DFT results

Formula, Space group, Case, Method, Net spin on the atom (in its Voronoi cell) [electrons], Net s spin on the atom (in its PAW sphere) [electrons], Net d spin on the atom (in its PAW sphere) [electrons]
monoclinic HfO2, P21/c, "Nb on Hf's site next to Zr on Hf's site, charge 0, spin 1/2, about C1 symmetry, nucleus: Zr with 7 O at 2.04 to 2.27 Å, part of the defect, 3.92 Å from the atom with the most spin", DFT-HSE06, 0.009, 0.001, 0.007